bare (110) face of NiAl, surface Al atom (bonded to 6 Ni and 3 Al, and to F of the adsorbate; 0.1 Å above the adsorbate-free surface's top heavy atom) beside reacted CF2 (split into CF (on Al and Ni) and F (on Al)), coverage = 1.08/nm2
functional: RPBE ΔSCF on r2SCAN+rVV10 geometries
remark: its lab check passed, but had no case like this; other products may be lower
core-level Al 2p3/2 binding-energy shift (relative to the substrate's own line): 0.46 eV

bare (110) face of RuAl, surface Al atom (bonded to 6 Ru and 3 Al, and to F of the adsorbate; level with the adsorbate-free surface's top heavy atom) beside reacted CF2 (split into CF (on Ru) and F (on Al)), coverage = 1.00/nm2
functional: r2SCAN ΔSCF on r2SCAN+rVV10 geometries
remark: its lab check passed, but had no case like this; other products may be lower
core-level Al 2p3/2 binding-energy shift (relative to the substrate's own line): 1.13 eV
initial-state part of the Al 2p3/2 shift (relative to the substrate's own line): 0.99 eV
final-state (screening) part of the Al 2p3/2 shift (relative to the substrate's own line): 0.14 eV

bare α-Al2O3(0001), surface Al atom (bonded to 3 O, and to N of the adsorbate; 0.3 Å above the adsorbate-free surface's top heavy atom; one of 3 alike) beside intact adsorbed Zr(NEtMe)4, coverage 0.73 per nm²
functional: r2SCAN ΔSCF on r2SCAN+rVV10 geometries
remark: its lab check passed, but had no case like this
core-level Al 2p3/2 binding-energy shift (relative to the substrate's own line): -0.70 eV
initial-state part of the Al 2p3/2 shift (relative to the substrate's own line): -0.80 eV
final-state (screening) part of the Al 2p3/2 shift (relative to the substrate's own line): 0.10 eV

bare AlN(10-10), surface Al atom (bonded to 3 N, and to C of the adsorbate; 0.1 Å above the adsorbate-free surface's top heavy atom) beside reacted CF2 (split into CF (on Al and N) and F (on Al)), coverage 1.08 per nm²
functional: PBEsol ΔSCF on r2SCAN+rVV10 geometries
remark: its lab check passed, but had no case like this; other products may be lower
core-level Al 2p3/2 binding-energy shift (relative to the substrate's own line): 0.83 eV

Cl/Si(100)-(2×1) (1 ML, one Cl per dimer atom), Al atom (in C4H10Al; bonded to 2 C, and to Cl of the surface) of reacted AlEt3 (split into C4H10AlCl (with Cl from the slab, with no bond to the surface) and C2H5 (on Si)), coverage = 0.85/nm2
functional: HSE06 ΔSCF on r2SCAN+rVV10 geometries
remark: not checked against measurements; other products may be lower
core-level Al 2p3/2 binding-energy shift (relative to Al bonded to 3 C in gaseous AlEt3): -0.08 eV

bare NiSi(010), in the setting Pnma, whose b is the shortest axis, Al atom (bonded to 2 C and Cl, and to 2 Ni of the surface) of intact adsorbed AlMe2Cl, coverage 0.89 per nm²
functional: RPBE ΔSCF on r2SCAN+rVV10 geometries
remark: not checked against measurements; the thin slab distorts; the surface is metastable, as it has a lower form; at best metastable, as a reacted form is lower
core-level Al 2p3/2 binding-energy shift (relative to Al bonded to 2 C and Cl in gaseous AlMe2Cl, after adding the adsorbate-free surface's work function): -2.59 eV

bare CoSi2(111), ending in a Si-Co-Si trilayer, Al atom (in CH3AlCl; bonded to C and Cl, and to Co and 2 Si of the surface) of reacted AlMe2Cl (split into CH3AlCl (on Co and Si) and CH3 (on Si)), coverage 0.91 per nm²
functional: PBEsol ΔSCF on r2SCAN+rVV10 geometries
remark: not checked against measurements; other products may be lower
core-level Al 2p3/2 binding-energy shift (relative to Al bonded to 2 C and Cl in gaseous AlMe2Cl, after adding the adsorbate-free surface's work function): -2.00 eV

gaseous chlorodimethylaluminium (AlMe2Cl), Al atom (bonded to 2 C and Cl), in the isolated-molecule limit
functional: PBEsol ΔSCF on r2SCAN+rVV10 geometries
remark: its lab check passed, but lacked some of these elements
core-level Al 2p3/2 binding-energy shift (relative to Al bonded to 3 Cl in gaseous AlCl3): -2.04 eV